Simulation summary

r²SCAN predicts that a Ga atom (neighbours O at 1.81, 1.84, 1.89, 2.01 and 2.34 Å; nearest metal Zn at 2.86 Å; 4.71 Å from the defect) at an O vacancy (charge +1; the missing O was bonded to 2 Ga and 1 Zn; nearest metals Ga at 1.4 Å, Ga at 1.8 Å, Zn at 2.6 Å, Ga at 3.5 Å and Zn at 3.6 Å) in amorphous Ga-Zn-O with Ga:Zn = 2:1 (remark: not checked against measurements; a learned potential made the glass; this method's Ga and In couplings were 30 to 70% too small in two measured radicals; the isotropic part lacks core polarization; this form is never the stable one in HSE06) has an a_iso for ⁶⁹Ga of 67.4 MHz, a smallest-magnitude principal component of the ⁶⁹Ga HFC tensor of 64.0 MHz, a principal ⁶⁹Ga HFCC (middle in magnitude) of 64.1 MHz and a ⁶⁹Ga hyperfine principal value (largest in magnitude) of 74.2 MHz.

one-shot HSE06 on r2SCAN+rVV10 orbitals and geometries predicts that a free-standing (100) film of 6 cation layers cut from polar orthorhombic (Pca21) ZrO2 (polar axis c, with 2 HF taken up on each face per 26 Å² cell) (remark: not checked against measurements) has a γ_surf (mean of both faces, relative to the crystal and free HF at 0 K) of -0.79 J/m^2, a relative energy ΔE taking the bulk m-phase (P21/c) and isolated HF at 0 K as zero of -149.6 meV per cation, a relative energy of the parent bulk polymorph, referenced to bulk monoclinic P21/c of 62.4 meV per cation and a mean HF uptake energy per molecule, relative to the adsorbate-free film (negative if downhill) of -1.738 eV.

rev-vdW-DF2 predicts that the reaction CH₂* → CH* + H* on Ir(111) precovered with 7.8 CH per nm² (supercell area of 1.03 nm²) (remark: not checked against measurements) has an energy change of the surface reaction, each species adsorbed on its own of -0.25 eV.

r2SCAN with semicore states predicts that an O atom (bonded to 2 Ga and 1 Zn at 1.81 to 2.02 Å) in amorphous Ga-Zn-O with Ga:Zn = 5:1 (quenched, defect-free, sample ID 2) (remark: such values missed their lab check; a learned potential made the glass) has a nuclear quadrupole coupling constant C_Q of ¹⁷O of 6.20 MHz.

binary-encounter-Bethe (BEB) theory on Hartree-Fock orbitals with an ωB97M-V threshold gives gaseous HONO (name: nitrous acid) (remark: not checked against measurements) a total ionisation cross section σ_ion for 100 eV electrons of 4.38 Å², a total ionisation cross section σ_ion for 200 eV electrons of 3.90 Å², a total ionisation cross section σ_ion for 500 eV electrons of 2.50 Å² and a total ionisation cross section σ_ion for 1000 eV electrons of 1.57 Å².

ωB97M-V/SMD//B3LYP-D4 gives the aqueous Si(SiH₃)₃-H + HF₂⁻ reaction (Si-H cleavage, Si cluster model) (microsolvated by 3 extra waters, 1 mol/L etchant, associative route) (remark: this method missed its lab check) a Gibbs free energy barrier at 25 °C (largest rise from the reactants or any preceding minimum) of 83.4 kJ mol⁻¹, a log10(k_Eyring/s⁻¹) per bond at 25 °C with 1 mol/L etchant of -1.8 and an Eyring log(k2/M⁻¹ s⁻¹) per bond at 25 °C and infinite dilution of -1.8.

DD-PBE0 on HSE06 geometries gives N on Si's site in β-Si3N4 in P63/m (charge 0, spin 1/2, about C1 symmetry, nucleus: N with 2 Si at 1.64 Å, 2.31 Å from the atom with the most spin) an isotropic part of the nitrogen-14 hyperfine tensor of 46.0 MHz, an axial part b of the ¹⁴N hyperfine interaction (A∥ = a_iso + 2b) of 8.90 MHz, a ¹⁴N quadrupole coupling constant e²qQ/h of -1.53 MHz and a N↑ − N↓ in the atom's Voronoi cell of 0.188 electrons.

transition-state theory on rev-vdW-DF2//r2SCAN+rVV10 gives the reaction Ru(tmm)(CO)3 → Ru(tmm)(CO)2* + CO (Ru(tmm)(CO)3 = tricarbonyl(trimethylenemethane)ruthenium) at a full inhibitor layer of aniline (bound by aniline + OH* → C6H6N* + H2O; 4.2 per nm²), less one molecule per cell, on amorphous HfO₂ with 6.7×10¹⁴ OH/cm² (lateral cell area 1.19 nm², under 10 Pa of gas) (remark: not checked against measurements; from a constrained structure, not a true saddle; one patch of a glass that a learned potential made; with estimated vibrations) an Arrhenius Ea of the reaction from the adsorbed state at 250 °C of 2.45 eV, a common logarithm of the forward reaction rate coefficient (per second, from the adsorbed state) at 250 °C of -10.4 and a log10 of the reaction probability per surface collision at 250 °C of -26.0.

r2SCAN+rVV10//rev-vdW-DF2 predicts that the reaction Mo(acac)3(g) + 3/4 (CH3)3CNH2(g) → Mo(s) + 3/4 CH3CN(g) + 27/4 C2H4(g) + 3 CO2(g) (acac: acetylacetonate) (remark: this method missed its lab check, putting depositions too far uphill) has a ZPE-uncorrected reaction energy (electronic energies only) of 8.16 eV, a Gibbs free energy of reaction at 200 °C and 1 bar partial pressure of each gas of 0.98 eV, a Gibbs free energy of reaction at 300 °C and 1 bar partial pressure of each gas of -0.38 eV and a Gibbs free energy of reaction at 400 °C and 1 bar partial pressure of each gas of -1.71 eV.

scalar-relativistic r2SCAN gives a neutral V atom interacting with a neutral Co atom in vacuum (pair potential normalized to the Coulomb repulsion of the bare nuclei, lowest electronic state obtained) (remark: not checked against measurements) a screening function at an interatomic distance of 0.5 Å of 0.0602, a screening function at an interatomic distance of 0.6 Å of 0.0363 and a screening function at an interatomic distance of 0.7 Å of 0.0226.

B2GP-PLYP-D3(BJ)//ωB97X-D3(BJ) predicts that the gas-phase reaction e + InH(NH₂)₂ → In(NH₂)₂ + H⁺ + 2e (remark: not checked against measurements) has a 0 K thermochemical limit for the reaction of 16.51 eV.

ωB97M-V//ωB97X-D3(BJ) predicts that dissociative electron capture by gaseous HfF₃(NH₂) to give HfF₂(NH₂) + F⁻ (remark: not checked against measurements) has a 0 K thermochemical limit for the reaction of 3.60 eV.

r2SCAN-D4//PBE0-D3(BJ) gives the gas-phase reaction Cr(iPr-amd)3 → Cr(iPr-amd)2 + iPr-amd (iPr-amd: N,N'-diisopropylacetamidinato) (remark: not checked against measurements) an enthalpy of bond dissociation at 298 K of 309.1 kJ mol⁻¹.

ωB97X-D3(BJ) gives gaseous AlCl(OSiH3)⁺ (singlet, cation of: chloro(siloxo)aluminium) an Al–Cl distance of 1.997 angstrom, an Al–O distance of 1.602 angstrom and an angle Cl-Al-O of 180 °.

CCSD(T)//ωB97X-D3(BJ) predicts that cleavage of the SiI₃–F bond in gas-phase SiFI₃ (remark: not checked against measurements) has a bond strength (BDE, 0 K) of 6.16 eV.

transition-state theory on r2SCAN+rVV10 predicts that H2 adsorbed on a-SiO₂ surface terminated by OH (4.1 nm⁻²), with Ru(PhEt)(Et-chd) anchored through Ru to the O of a surface O-H group whose H has moved to the Et-chd ligand (lateral cell area 1.45 nm², under 10 Pa of gas) (remark: not checked against measurements; one patch of a glass that a learned potential made; the precursor's own reaction is doubtful; the slab has a lower form) has a log10(equilibrium coverage) of the molecularly adsorbed species at 250 °C, as a fraction of sites and with reactions neglected of -8.1.

scalar-relativistic PBE0 gives a neutral Na atom interacting with a neutral Nb atom in vacuum (lowest-energy electronic solution found, head-on encounter, energy as ECM) (remark: not checked against measurements) an internuclear separation at closest approach for E = 1000 eV of 0.4864 angstrom and an internuclear separation at closest approach for E = 3000 eV of 0.3176 angstrom.

optB88-vdW//rev-vdW-DF2 gives the CuAl₂(001) surface reaction AlH(CH₃)₂* → Al(CH₃)₂* + H* (θ phase, Al-terminated slab, 21.9 at./nm² of preadsorbed Cu) (supercell area of 1.46 nm²) (remark: the same calculation in rev-vdW-DF2 missed its lab check on clean surfaces' barriers; the layer has a lower arrangement that the search missed; the barrier may be too high, as the path starts above the reactants' lowest state; the surface itself rearranges; counts from the reactant's rearranged layer; the layer is metastable; the top lies below the separated reactants or products) a transition-state energy relative to the gas-phase reactant of -1.77 eV and an ETS(covered) − ETS(clean), both relative to the gas phase of -0.63 eV.

r²SCAN gives LuPdIn in P-62m a lattice parameter a of 7.660 angstrom and a lattice parameter c of 3.6787 angstrom. Experiment gives LuPdIn (P-62m) a = 7.629, c = 3.684 Å (Fe2P type).

PBEsol ΔSCF on r2SCAN+rVV10 geometries predicts that a Hf atom (bonded to 10 C and 2 Cl, and to O of the surface) of intact adsorbed HfCp2Cl2 on a-Al₂O₃ with OH coverage of 7.2 nm⁻² (at a coverage of 0.90/nm²) (remark: not checked against measurements; one small patch, and a learned potential made the glass; the surface is metastable, as it has a lower form; less sure for a transition metal in a compound) has a core-level Hf 4f7/2 binding-energy shift (relative to Hf bonded to 2 Cl and 10 C in gaseous HfCp2Cl2) of -0.61 eV.

PBEsol gives Bi2 Pd2 Sr1 in P4/nmm, No. 129 (r2SCAN-relaxed structure) (remark: without dispersion, so weakly bound layers or chains may lie too far apart) an a-axis ρ₀λ figure of merit in the constant-mean-free-path approximation of 15.3 ×10⁻¹⁶ Ω m², a product of bulk resistivity and electron mean free path for current along c, with constant mean free path of 39.5 ×10⁻¹⁶ Ω m² and a resistivity scaling figure of merit ρλ (constant-λ approximation, from orientation-averaged σ) of 19.2 ×10⁻¹⁶ Ω m².

HSE06 predicts that Pb on S's site in free-standing monolayer 2H-WS2 (remark: a lower bound, as the guest's own compounds aren't counted; not checked against measurements) has a formation energy of the neutral defect under W-rich conditions, with μ_Pb referenced to fcc Pb of 1.90 eV and a formation energy of the neutral defect under S-rich conditions, with μ_Pb referenced to fcc Pb of 3.27 eV.

r2SCAN+rVV10 predicts that a neutral N atom on Si's site in 4H-SiC(0001̄) with hydrogen surface termination (cell area 0.98 nm²) has a mean length of the N atom's bonds to the host (in the sixth atomic layer) of 1.59 Å.

r²SCAN gives As on Ru's site at the coherent twin boundary on (111) in Ru in Fm3̄m, No. 225 a net atomic charge of As from Bader analysis, site nearest the fault plane of -0.17 e, a distance between arsenic and its closest atom, for As on the site nearest the fault plane of 2.687 angstrom, a QTAIM charge of As at a site remote from the fault of -0.20 e, an As nearest-neighbour distance far from the fault plane of 2.726 angstrom and a defect relaxation volume away from the fault, in the bulk-like region of 1.8 Å3.